Simulation summary

formula & symmetry & theory & density of states within about 0.2 eV of the Fermi level [states/eV per atom] \\
\hline
TaZr3C2Ge2 & Cmm2 & PBEsol & 0.539 \\